DFT results

Task: estimate the rev-vdW-DF2 result for a 3-atom Zn cluster on a free monolayer of MoS2, with one top S in 16 missing (unreacted with the surface) (remark: the same calculation in r2SCAN+rVV10 missed its lab check; only one of the forms has an atom in the vacancy; the flat form isn't level).
Answer: E(heaped or upright) − E(flat-lying) -1.11 eV

Q: What does HSE06+D3(BJ)//r2SCAN+rVV10 give for zinc cluster (n = 4) on a monolayer WS$_{2}$ support (no chemical reaction with the support) (remark: the same calculation in r2SCAN+rVV10 missed its lab check)?
A: The E(heaped or upright) − E(flat-lying) is 0.00 eV.

Q: What does PBEsol give for Zn5 supported on 4H-SiC(0001) with one H bonded to every surface Si atom (no chemical reaction with the support) (remark: the same calculation in r2SCAN+rVV10 missed its lab check; a larger cell may hold a lower, longer shape)?
A: The E(heaped or upright) − E(flat-lying) is -0.30 eV.

Task: estimate the PBEsol result for Bi_4 supported on the 0.5 ML (2×1) phase of O chemisorbed in the threefold hollows of W(110) (no chemical reaction with the support) (remark: the same calculation in r2SCAN+rVV10 missed its lab check; a larger cell may hold a lower, longer shape; the flat form isn't level).
Answer: E(heaped or upright) − E(flat-lying) 0.86 eV

Task: estimate the r2SCAN+rVV10 result for a 4-atom Sn cluster on monolayer 1T-HfS2 (unreacted with the surface) (remark: this method missed its lab check).
Answer: E(heaped or upright) − E(flat-lying) 1.19 eV

Q: What does r2SCAN+rVV10 give for Nb 6-atom cluster on α-cristobalite SiO$_{2}$(101) with 4.9 F per square nanometre (no chemical reaction with the support) (remark: this method missed its lab check; may include a change of the surface itself; rests on an intact structure that is metastable against reacting with the surface)?
A: The E(heaped or upright) − E(flat-lying) is -3.12 eV.

Q: What does r2SCAN+rVV10 give for a 3-atom Mg cluster on hydroxylated monoclinic HfO2(-111), with 2.3 terminal OH and 2.3 bridging OH per nm² (unreacted with the surface) (remark: this method missed its lab check)?
A: The E(heaped or upright) − E(flat-lying) is 0.89 eV.

Q: What does HSE06+D3(BJ)//r2SCAN+rVV10 give for a 2-atom Cu cluster on Si(100)-(2×1), with one NH2 and one H on each dimer, and every NH2 on the same side of the row (unreacted with the surface) (remark: the same calculation in r2SCAN+rVV10 missed its lab check; may include a change of the surface itself; an atom lies within the surface; rests on an intact structure that is metastable against reacting with the surface; the program warned about an electronic state; the heaped form may be barely stable, or a saddle)?
A: The E(heaped or upright) − E(flat-lying) is 0.82 eV.

Task: estimate the r2SCAN+rVV10 result for a 5-atom Mg cluster on bare ZrN(100) (unreacted with the surface) (remark: this method missed its lab check; a larger cell may hold a lower, longer shape; the program warned about an electronic state).
Answer: E(heaped or upright) − E(flat-lying) 0.92 eV

Q: What does RPBE give for a 6-atom Ag cluster on bare CoSi2(111), ending in a Si-Co-Si trilayer (unreacted with the surface) (remark: the same calculation in r2SCAN+rVV10 missed its lab check)?
A: The E(heaped or upright) − E(flat-lying) is 0.25 eV.

Q: What does rev-vdW-DF2 give for a 6-atom Sb cluster on monolayer 1T-PtSe2 (unreacted with the surface) (remark: the same calculation in r2SCAN+rVV10 missed its lab check; the flat form isn't level)?
A: The E(heaped or upright) − E(flat-lying) is -1.55 eV.

Q: What does RPBE give for the clean RuO$_{2}$(110) surface with an adsorbed Fe_5 cluster (no chemical reaction with the support) (remark: the same calculation in r2SCAN+rVV10 missed its lab check; rests on an intact structure that is metastable against reacting with the surface; the slab's magnetism may be an artefact)?
A: The E(heaped or upright) − E(flat-lying) is -0.33 eV.